We ran HSE06 ΔSCF on r2SCAN geometries on a Ga atom (with a share of the trapped electrons; neighbours O at 1.86, 1.93 and 1.94 Å; nearest metal Ga at 2.49 Å; 3.1 Å from the defect) at interstitial H (charge -1; as a hydroxyl; nearest metals In at 2.3 Å, Ga at 2.5 Å, Ga at 2.6 Å, Ga at 2.7 Å and Zn at 3.0 Å) in In-Ga-Zn oxide (amorphous, 2:3:1 metal atomic ratio) (remark: not checked against measurements; a learned potential made the glass; metals trap two of the electrons, and in HSE06 such forms are almost never as stable as charge +1; includes a lasting rearrangement of the glass; without the cell's charged background, about 0.2 eV higher per unit of positive charge) and found that its ΔE_B(Ga 2p) with respect to the pristine-film Ga average is -0.41 eV.
When a Ga atom (with a share of the trapped electrons; neighbours O at 1.87, 1.97 and 2.11 Å; nearest metal In at 2.64 Å; 1.78 Å from the defect) at an O vacancy (charge 0; the missing O was bonded to 2 In and 1 Ga; nearest metals In at 1.6 Å, Ga at 1.8 Å, In at 2.7 Å, Ga at 3.0 Å and Ga at 3.3 Å) in amorphous In-Ga mixed oxide with a molar In-to-Ga ratio of 1:2 is calculated with r2SCAN ΔSCF (remark: not checked against measurements; a learned potential made the glass), the ΔE_B(Ga 2p) with respect to the pristine-film Ga average is -0.13 eV.
When a Ga atom (bonded to 4 N at 1.86 to 2.05 Å; 1.9 Å from the defect's centre; 1.5 Å into the GaN from the interface at the N face (000-1) of GaN) at an N dangling bond (backed by three Ga) (charge -1; 1.1 Å into the GaN from the interface at the N face (000-1) of GaN) in a stack of HfO₂/GaN(0001) is calculated with HSE06 ΔSCF (remark: atoms' shifts narrowly missed their lab check; one small model of the interface), the Ga 2p BE shift vs. the same atom without the defect is -0.73 eV.
When a Ga atom (with a share of the trapped electrons; neighbours O at 1.89, 1.92 and 2.09 Å; nearest metal In at 2.66 Å; 2.71 Å from the defect) at interstitial H (charge -1; as a hydroxyl; nearest metals Ga at 2.5 Å, In at 2.7 Å, Ga at 2.7 Å, Ga at 2.9 Å and Ga at 2.9 Å) in amorphous In-Ga mixed oxide with a molar In-to-Ga ratio of 1:5 is calculated with HSE06 ΔSCF on r2SCAN geometries (remark: not checked against measurements; a learned potential made the glass; metals trap two of the electrons, and in HSE06 such forms are almost never as stable as charge +1; without the cell's charged background, about 0.2 eV higher per unit of positive charge), the ΔE_B(Ga 2p) with respect to the pristine-film Ga average is -0.44 eV.
We ran HSE06 ΔSCF on a Ga atom (bonded to 3 N at 1.91 to 1.93 Å and 1 S at 2.23 Å; bonded to the added S; 1.7 Å into the GaN from the interface at the N face (000-1) of GaN) at an N dangling bond (backed by three Ga) with S in place of the N (charge +1; spin moment 1 μB; 0.6 Å into the GaN from the interface at the N face (000-1) of GaN) in a stack of Al₂SiO₅/GaN(0001) (remark: atoms' shifts narrowly missed their lab check; one small model of the interface; the mean of any spin-split line; its carriers may lie in a trap of the stack's own) and found that its Ga 2p BE shift vs. the same atom without the defect is 0.54 eV.
We ran r2SCAN ΔSCF on a Ga atom (neighbours O at 1.82, 1.85, 1.85 and 2.00 Å; nearest metal Zn at 2.83 Å; 1.77 Å from the defect) at an O vacancy (charge +2; the missing O was bonded to 1 In, 1 Ga and 1 Zn; nearest metals Ga at 1.8 Å, Zn at 2.1 Å, In at 2.4 Å, Zn at 3.3 Å and In at 3.4 Å) in In-Ga-Zn oxide (amorphous, 5:1:3 metal atomic ratio) (remark: not checked against measurements; a learned potential made the glass; without the cell's charged background, about 0.2 eV higher per unit of positive charge) and found that its ΔE_B(Ga 2p) with respect to the pristine-film Ga average is 0.35 eV.
We ran HSE06 ΔSCF on r2SCAN geometries on the nitrogen vacancy adjacent to a calcium atom occupying a gallium lattice site in alpha-gallium mononitride (charge +2, atom: Ga with 3 N at 1.86 to 1.87 Å, 2.4 Å from the defect) (remark: such values missed their lab check, which had only other elements) and found that its Ga 2p XPS chemical shift relative to the defect-free host is 1.81 eV.
We ran LAK ΔSCF on r2SCAN geometries on a Ga atom (with a share of the trapped electrons; neighbours O at 1.88, 1.93 and 2.02 Å; nearest metal Zn at 2.65 Å; 1.6 Å from the defect) at an O vacancy (charge 0; the missing O was bonded to 1 In, 1 Ga and 1 Zn; nearest metals Zn at 1.6 Å, Ga at 1.6 Å, In at 2.2 Å, Ga at 3.2 Å and Ga at 3.7 Å) in In-Ga-Zn oxide (amorphous, 3:2:1 metal atomic ratio) (remark: not checked against measurements; a learned potential made the glass) and found that its ΔE_B(Ga 2p) with respect to the pristine-film Ga average is -0.47 eV.
We ran HSE06 ΔSCF on r2SCAN geometries on S on O's site in beta-Ga2O3 [C2/m] (charge +4, on the O site with 3 Ga at 1.84 to 1.94 Å, atom: Ga with 4 O at 1.86 to 2.06 Å and 1 S at 2.39 Å, 2.3 Å from the defect) (remark: such values missed their lab check, which had only other elements; metastable, as the same atoms form a lower defect) and found that its Ga 2p core-level shift relative to the same site in the perfect crystal is 2.12 eV and its Ga 2p XPS chemical shift vs. the mean of all gallium sites in the defect-free crystal is 2.08 eV.
When a Ga atom (neighbours O at 1.89, 1.91, 1.99 and 2.06 Å; H at 1.58 Å; nearest metal In at 2.99 Å; 1.58 Å from the defect) at an O vacancy holding one H (charge -1; as H on metal; the missing O was bonded to 2 Ga; nearest metals Ga at 1.9 Å, Ga at 2.3 Å, Zn at 2.6 Å, Ga at 2.9 Å and Zn at 3.0 Å) in In-Ga-Zn oxide (amorphous, 1:4:1 metal atomic ratio) is calculated with LAK ΔSCF on r2SCAN geometries (remark: not checked against measurements; a learned potential made the glass; metals trap two of the electrons, and in HSE06 such forms are almost never as stable as charge +1; without the cell's charged background, about 0.2 eV higher per unit of positive charge), the ΔE_B(Ga 2p) with respect to the pristine-film Ga average is -0.14 eV.
We ran LAK ΔSCF on r2SCAN geometries on a Ga atom (neighbours O at 1.87, 1.93, 1.96 and 1.96 Å; H at 1.73 Å; nearest metal Ga at 3.03 Å; 1.72 Å from the defect) at interstitial H (charge -1; as H on metal; nearest metals Ga at 1.7 Å, In at 2.3 Å, Ga at 2.9 Å, Ga at 3.2 Å and In at 3.3 Å) in amorphous In-Ga mixed oxide with a molar In-to-Ga ratio of 3:1 (remark: not checked against measurements; a learned potential made the glass; usually not the lowest form at this charge; without the cell's charged background, about 0.2 eV higher per unit of positive charge) and found that its ΔE_B(Ga 2p) with respect to the pristine-film Ga average is -0.58 eV.
When a random atom in amorphous In-Ga-Zn oxide (In:Ga:Zn = 4:1:1) (defect-free) is calculated with LAK ΔSCF on r2SCAN geometries (remark: not checked against measurements; a learned potential made the glass), the ΔE_B(Ga 2p) relative to the Ga average in the defect-free film (mean of 14 sites) is 0.01 eV, the Ga 2p core-level shift (CLS) from the mean Ga 2p BE of the defect-free film, minimum across 14 sites is -0.37 eV, the Ga 2p binding energy minus its mean over Ga atoms in the defect-free film, highest of 14 sites is 0.36 eV, the 1σ width of the Ga 2p core-level shift (CLS) distribution for 14 sites is 0.19 eV, the mean Ga 2p core-level binding-energy shift over the 8 sites bonded to 4 O (relative to the Ga mean in the defect-free film) is 0.03 eV and the mean Ga 2p core-level binding-energy shift over the 5 sites bonded to 5 O (relative to the Ga mean in the defect-free film) is -0.01 eV.
When a Ga atom (neighbours O at 1.92, 1.95, 1.99 and 2.00 Å; H at 1.63 Å; nearest metal In at 3.23 Å; 1.63 Å from the defect) at interstitial H (charge -1; as H on metal; nearest metals Ga at 1.6 Å, In at 2.9 Å, In at 3.1 Å, Zn at 3.2 Å and In at 3.3 Å) in amorphous In-Ga-Zn oxide (In:Ga:Zn = 10:1:1) is calculated with HSE06 ΔSCF on r2SCAN geometries (remark: not checked against measurements; a learned potential made the glass; the structure isn't a minimum in HSE06; usually not the lowest form at this charge; without the cell's charged background, about 0.2 eV higher per unit of positive charge), the ΔE_B(Ga 2p) with respect to the pristine-film Ga average is -0.24 eV.
When a Ga atom (neighbours O at 1.78, 1.85, 1.86 and 2.10 Å; nearest metal Zn at 2.91 Å; 2.61 Å from the defect) at an O vacancy (charge +2; the missing O was bonded to 1 In, 1 Ga and 1 Zn; nearest metals In at 2.1 Å, Zn at 2.3 Å, Ga at 2.6 Å, Ga at 3.7 Å and Ga at 3.9 Å) in amorphous In-Ga-Zn oxide (In:Ga:Zn = 1:2:1) is calculated with LAK ΔSCF on r2SCAN geometries (remark: not checked against measurements; a learned potential made the glass; without the cell's charged background, about 0.2 eV higher per unit of positive charge), the ΔE_B(Ga 2p) with respect to the pristine-film Ga average is 0.45 eV.
When an antimony–gallium divacancy in gallium(III) antimonide-I (charge -2, atom: Ga with 4 Sb at 2.64 to 2.68 Å, 4.2 Å from the defect) is calculated with PBEsol ΔSCF on r2SCAN geometries (remark: such values missed their lab check, which had only other elements; one k-point can split like atoms by about 0.3 eV), the Ga 2p XPS chemical shift relative to the defect-free host is -0.55 eV.
When a Ga atom (neighbours O at 1.82, 1.88, 1.89 and 1.89 Å; nearest metal Ga at 3.02 Å; 2.87 Å from the defect) at interstitial H (charge +1; as a hydroxyl; nearest metals Ga at 2.4 Å, Ga at 2.5 Å, Zn at 2.6 Å, Zn at 2.7 Å and Ga at 2.9 Å) in In-Ga-Zn oxide (amorphous, 1:3:6 metal atomic ratio) is calculated with HSE06 ΔSCF on r2SCAN geometries (remark: not checked against measurements; a learned potential made the glass; without the cell's charged background, about 0.2 eV higher per unit of positive charge), the ΔE_B(Ga 2p) with respect to the pristine-film Ga average is 0.22 eV.
We ran LAK ΔSCF on r2SCAN geometries on a Ga atom (neighbours O at 1.82, 1.83, 1.87 and 1.89 Å; nearest metal Zn at 2.63 Å) in amorphous Ga-Zn mixed oxide with a molar Ga-to-Zn ratio of 1:5 (melt-quench model no. 5, without defects) (remark: not checked against measurements; a learned potential made the glass) and found that its ΔE_B(Ga 2p) with respect to the pristine-film Ga average is 0.04 eV.
We ran r2SCAN ΔSCF on a Ga atom (with a share of the trapped electrons; neighbours O at 1.84, 1.97 and 1.98 Å; nearest metal Zn at 2.65 Å; 1.62 Å from the defect) at an O vacancy (charge 0; the missing O was bonded to 1 Ga and 3 Zn; nearest metals Zn at 1.6 Å, Ga at 1.6 Å, Zn at 1.8 Å, Ga at 3.0 Å and Zn at 3.0 Å) in amorphous Ga-Zn mixed oxide with a molar Ga-to-Zn ratio of 1:1 (remark: not checked against measurements; a learned potential made the glass) and found that its ΔE_B(Ga 2p) with respect to the pristine-film Ga average is -0.18 eV.
When a Ga atom (neighbours O at 1.82, 1.83, 1.88 and 1.90 Å; nearest metal Ga at 2.84 Å; 2.56 Å from the defect) at interstitial H (charge +1; as a hydroxyl; nearest metals Ga at 2.4 Å, Ga at 2.5 Å, Ga at 2.5 Å, Ga at 2.6 Å and In at 3.2 Å) in amorphous In-Ga oxide (In:Ga = 1:1) is calculated with r2SCAN ΔSCF (remark: not checked against measurements; a learned potential made the glass; without the cell's charged background, about 0.2 eV higher per unit of positive charge), the ΔE_B(Ga 2p) with respect to the pristine-film Ga average is 0.19 eV.
When a nitrogen atom occupying an oxygen lattice site adjacent to a gallium atom occupying a hafnium lattice site in hafnium zirconate (HfZrO₄) [Pc] (polar orthorhombic phase, Hf and Zr in alternate (001) planes, charge +2, on the O site with 2 Hf at 2.12 to 2.24 Å and 2 Zr at 2.15 to 2.26 Å, atom: Ga with 4 O at 1.85 to 2.02 Å and 1 N at 1.96 Å, part of the defect) is calculated with PBEsol ΔSCF on r2SCAN geometries (remark: such values missed their lab check, which had only other elements), the ΔE_B(Ga 2p) relative to Ga_Hf (q = -1) is 0.31 eV.
When a Ga atom (bonded to 4 O at 1.78 to 2.08 Å; 4.5 Å from the defect's centre; 1.2 Å into the β-Ga2O3 from the interface) at interstitial H (charge +1; 0.3 Å into the β-Ga2O3 from the interface) in a stack of amorphous SiO₂ on the (-201) surface of β-Ga₂O₃ is calculated with r2SCAN ΔSCF on HSE06 geometries (remark: atoms' shifts narrowly missed their lab check; one small model of the interface; a lower structure may be missing), the Ga 2p BE shift vs. the same atom without the defect is 0.43 eV.
We ran PBEsol ΔSCF on HSE06 geometries on a Ga atom (bonded to 3 N at 1.92 to 2.01 Å and 1 O at 2.06 Å; 1.6 Å from the defect's centre; 0.7 Å into the Al0.25Ga0.75N from the interface at the metal face (0001) of Al0.25Ga0.75N) at a Ga dangling bond (backed by three N) with added F (charge 0; at the interface at the metal face (0001) of Al0.25Ga0.75N) in a stack of SiO₂ on polar Al₀.₂₅Ga₀.₇₅N surfaces (remark: atoms' shifts narrowly missed their lab check; one small model of the interface; the passivant doesn't stay bonded at the defect; the defect has rebonded away from its first site) and found that its Ga 2p BE shift vs. the same atom without the defect is 0.92 eV, its Ga 2p core-level shift in the initial-state approximation, with respect to the same atom in the absence of the defect is 0.77 eV and its Ga 2p ΔBE, final-state part (with defect minus without, same atom) is 0.15 eV.
We ran HSE06 ΔSCF on a Ga atom (bonded to 5 O at 1.85 to 2.20 Å; 3.3 Å from the defect's centre; 4.1 Å into the amorphous InGaZnO4 from the interface) at interstitial H (charge +1; 6.8 Å into the amorphous InGaZnO4 from the interface) in a stack of all-amorphous HfO₂-on-InGaZnO₄ stack (remark: atoms' shifts narrowly missed their lab check; one small model of the interface) and found that its Ga 2p BE shift (reference: mean peak position inside the amorphous InGaZnO₄, defect absent) is 0.62 eV.
We ran HSE06 ΔSCF on a Ga atom (bonded to 4 N at 1.92 to 2.10 Å; 4.6 Å from the defect's centre; 1.5 Å into the GaN from the interface at the Ga face (0001) of GaN) at a Ga vacancy (charge -3; 6.1 Å into the GaN from the interface at the Ga face (0001) of GaN) in a stack of Al₂O₃/GaN(0001) (remark: atoms' shifts narrowly missed their lab check; one small model of the interface; the glass has partly ordered) and found that its Ga 2p BE shift vs. the same atom without the defect is -1.21 eV.